Simulation summary

formula & symmetry & case & functional & result \\
\hline
Rh & R-3m & (0001) surface, 4.4 Å film & r2SCAN & mean nearest-neighbour distance 2.621 angstrom; vertical distance between the film's topmost and bottommost nuclei 2.111 angstrom; minimum nearest-neighbour distance 2.621 angstrom \\
InNi$_4$Tm & F-43m, no. 216 & - & PBEsol & density of states N(E) averaged over approximately E$_F$ ± 0.4 eV 1.865 states/eV per atom; spin polarisation of the electronic states near the Fermi level -59.42 %; largest on-site spin moment 1.456 Bohr magnetons \\